Within r2SCAN+rVV10, anatase TiO$_{2}$ co-doped with 1 La and 1 P on Ti sites per 16 formula units (lowest in energy of the arrangements tried, cell shape and volume relaxed, space group P1) (remark: not checked against measurements) is found to have a maximum O displacement from the ideal position of 0.75 Å. The mean spectrum of 8 random O atoms in amorphous In-Ga-Zn oxide (In:Ga:Zn = 2:3:1) (defect-free, quenched sample 7, 1 eV broadening, energy scale calibrated to ZnO's measured peak) was studied in r2SCAN with a full core hole (remark: such values missed their lab check; a learned potential made the glass), where its onset energy of the oxygen K-edge NEXAFS spectrum at the 0.25 Mb level equals 532.08 eV, its centroid energy of the O K-edge absorption spectrum between 528 and 548 eV equals 538.49 eV, its E$_{peak}$ (O K-edge XAS, peak 1 of 2) equals 534.0 eV and its E$_{peak}$ (O K-edge XAS, 2nd of 2 peaks) equals 537.0 eV.